First-principles data

Within r2SCAN+SOC, IrPt5Pd4Si5 in C2 (middle pair) (remark: doubtful: it includes the strain energy of another functional's geometry) is found to have a pair interaction energy (negative = attractive) of 0.117 eV. GaIn5P3Sb3 in Pmm2 was studied in PBEsol, where its transverse wave speed cT in a polycrystalline solid equals 2.266 km s⁻¹ and its elastic-constant Debye temperature TD equals 245.4 K. Within r2SCAN+D3(BJ), monoclinic fergusonite LuNbO4(110) surface (4.7 Å thick film) is found to have an EA of 2.3 eV. A neutral Mo vacancy in MoCuAl2 in Cmmm (32-atom cell) was studied in r2SCAN, where its avg. 1NN radial relaxation around the defect (+ outward, − inward) equals -0.026 Å and its maximum host-atom displacement equals 0.057 Å.